With r2SCAN, we obtain for a (001)-oriented Ir2KAs2 surface in I4/mmm (slab: large) an energy of carbon adsorption with the regularized-restored SCAN (r²SCAN) functional of 3.78 eV.
Calculations on the (0001) surface of Co3Zn4 in P-3m1 (slab: large) with r2SCAN yield an energy of carbon adsorption with the regularized-restored SCAN (r²SCAN) functional of 5.10 eV, an energy of oxygen adsorption with the regularized-restored SCAN (r²SCAN) functional of 0.61 eV and a r2SCAN-calculated ΔΔE_ads(C − O) of 4.48 eV.
Calculations on a (11-20)-oriented Ga2Ni2Ge surface in P3m1 with r2SCAN yield an energy of carbon adsorption with the regularized-restored SCAN (r²SCAN) functional of 3.70 eV, a r2SCAN E_ad(CH3) of 0.83 eV and a difference in adsorption energy (C minus CH3) at the r2SCAN level of 2.86 eV.
Calculations on a (221)-oriented Pt2Mo3N surface in P4132 (slab: large) with r2SCAN yield an energy of carbon adsorption with the regularized-restored SCAN (r²SCAN) functional of 1.32 eV, an energy of oxygen adsorption with the regularized-restored SCAN (r²SCAN) functional of -1.98 eV and a r2SCAN-calculated ΔΔE_ads(C − O) of 3.30 eV.
With r2SCAN, we obtain for the (0001) surface of Co3Ni in P63/mmc (slab: large) an energy of carbon adsorption with the regularized-restored SCAN (r²SCAN) functional of 2.40 eV, an energy of oxygen adsorption with the regularized-restored SCAN (r²SCAN) functional of -0.30 eV and a r2SCAN-calculated ΔΔE_ads(C − O) of 2.70 eV.
With r2SCAN, we obtain for the (10-11) surface of Chevrel-phase YMo6S8 in R-3 (slab: large) an energy of carbon adsorption with the regularized-restored SCAN (r²SCAN) functional of 3.23 eV, an energy of oxygen adsorption with the regularized-restored SCAN (r²SCAN) functional of 0.03 eV and a r2SCAN-calculated ΔΔE_ads(C − O) of 3.20 eV.
Calculations on the (0001) surface of Co15Pt5Cu7Ge in P-3m1 (slab: large) with r2SCAN yield an energy of carbon adsorption with the regularized-restored SCAN (r²SCAN) functional of 4.47 eV, a r2SCAN E_ad(CH3) of 0.98 eV and a difference in adsorption energy (C minus CH3) at the r2SCAN level of 3.49 eV.
With r2SCAN, we obtain for a (001)-oriented Pt4Ir4Rb4Ge3SiAs4 surface in P4mm (slab: large) an energy of carbon adsorption with the regularized-restored SCAN (r²SCAN) functional of 3.88 eV.